Computed values

formula & symmetry & theory & result \\
\hline
ScI3 & P63/mmc & r2SCAN+D4, averaged at 300 K & ⟨m_h*⟩ 1.10 m₀ \\
AuCl & P42/ncm & r2SCAN, averaged at 300 K & ⟨m_h*⟩ 0.74 m₀ \\
Tl4SrSe3 & I4/mcm & r2SCAN+rVV10, averaged at 300 K & ⟨m_h*⟩ 0.21 m₀ \\
La2PbSe4 & I-42d & a calculation of effective masses (r2SCAN on HSE06's structure, without spin-orbit coupling) & ⟨m_h*⟩ 1.60 m₀; m*_DOS,e 0.84 m₀; electron effective mass in the lightest direction 0.31 m₀; heaviest principal electron mass 0.80 m₀; splitting between the lowest and next conduction bands at the conduction band minimum 0.61 eV; hole DOS mass 6.05 m₀ \\
Ga4P3SCl & Pca21 & r2SCAN+D4, averaged at 300 K & ⟨m_h*⟩ 0.68 m₀ \\
IrSbTe & P213 & r2SCAN, averaged at 300 K & ⟨m_h*⟩ 0.33 m₀ \\
WTeO6 & R-3 & r2SCAN, averaged at 300 K & ⟨m_h*⟩ 3.30 m₀ \\
MnMg2As2 & P-3m1 & r2SCAN+rVV10, averaged at 300 K & ⟨m_h*⟩ 0.34 m₀ \\
Hf3Li2ON4 & Immm & r2SCAN, averaged at 300 K & ⟨m_h*⟩ 0.45 m₀ \\
SnBa4S5 & I4/mmm & a calculation of effective masses (r2SCAN on HSE06's structure, without spin-orbit coupling) & ⟨m_h*⟩ 0.30 m₀; m*_DOS,e 0.94 m₀; electron effective mass in the lightest direction 0.17 m₀; splitting between the lowest and next conduction bands at the conduction band minimum 0.94 eV; hole DOS mass 1.02 m₀; m_h* along the lightest direction 0.20 m₀ \\
GaY3O6 & Cmc21 & r2SCAN, averaged at 300 K & ⟨m_h*⟩ 2.23 m₀ \\
BiICl2 & Pnma & r2SCAN+D3, averaged at 300 K & ⟨m_h*⟩ 1.66 m₀ \\
Bi2TlKS4 & P2/m & r2SCAN+rVV10, averaged at 300 K & ⟨m_h*⟩ 0.25 m₀ \\
Sn2CrLiSe6 & C2/m & r2SCAN+rVV10, averaged at 300 K & ⟨m_h*⟩ 0.91 m₀ \\
CrSeCl & Pmmn & r2SCAN, averaged at 300 K & ⟨m_h*⟩ 0.56 m₀ \\
Zn2SeCl2 & I-4m2 & r2SCAN+rVV10, averaged at 300 K & ⟨m_h*⟩ 0.86 m₀ \\
perovskite SnBaO3 & - & r2SCAN+rVV10, averaged at 300 K & ⟨m_h*⟩ 1.92 m₀ \\
LiPSe2 & Cc & r2SCAN, averaged at 300 K & ⟨m_h*⟩ 0.82 m₀ \\
Ba2BiNbO6 & R-3 & a calculation of effective masses (r2SCAN on HSE06's structure, without spin-orbit coupling) & ⟨m_h*⟩ 0.43 m₀; m*_DOS,e 1.36 m₀; electron effective mass in the lightest direction 0.60 m₀; heaviest principal electron mass 0.63 m₀; splitting between the lowest and next conduction bands at the conduction band minimum 0.37 eV; hole DOS mass 0.71 m₀ \\
CdBaO2 & Cmcm & r2SCAN, averaged at 300 K & ⟨m_h*⟩ 1.45 m₀ \\
NbTe4I & P-1 & r2SCAN+D4, averaged at 300 K & ⟨m_h*⟩ 0.79 m₀ \\
Hg3AsSe4I & P63mc & r2SCAN+rVV10, averaged at 300 K & ⟨m_h*⟩ 1.39 m₀ \\
BiSbI2 & C2/m & r2SCAN+D4, averaged at 300 K & ⟨m_h*⟩ 0.74 m₀ \\
SnSrS2 & Pm & r2SCAN, averaged at 300 K & ⟨m_h*⟩ 0.11 m₀ \\
Ba2GaGeN & P21/m & a calculation of effective masses (r2SCAN on HSE06's structure, without spin-orbit coupling) & ⟨m_h*⟩ 0.25 m₀; m*_DOS,e 0.96 m₀; electron effective mass in the lightest direction 0.30 m₀; heaviest principal electron mass 1.04 m₀; splitting between the lowest and next conduction bands at the conduction band minimum 0.13 eV; hole DOS mass 1.08 m₀ \\
MoTl2O4 & Fddd & r2SCAN, averaged at 300 K & ⟨m_h*⟩ 1.23 m₀ \\
IrNiSr2O6 & C2/m & r2SCAN+U, averaged at 300 K & ⟨m_h*⟩ 3.87 m₀ \\
SnMgGeO5 & C2/c & r2SCAN, averaged at 300 K & ⟨m_h*⟩ 3.94 m₀ \\
GaLuSiO5 & Pbam & r2SCAN, averaged at 300 K & ⟨m_h*⟩ 2.66 m₀ \\
1T-HfS2 & - & a calculation of effective masses (r2SCAN on HSE06+D3's structure, without spin-orbit coupling) & ⟨m_h*⟩ 0.66 m₀; m*_DOS,e 2.08 m₀; electron effective mass in the lightest direction 0.47 m₀; heaviest principal electron mass 2.42 m₀; splitting between the lowest and next conduction bands at the conduction band minimum 3.12 eV; hole DOS mass 1.62 m₀ \\
Si7AsH7 & Pm & r2SCAN+rVV10, averaged at 300 K & ⟨m_h*⟩ 0.40 m₀ \\
Ca2PCl & R-3m & r2SCAN+rVV10, averaged at 300 K & ⟨m_h*⟩ 2.01 m₀ \\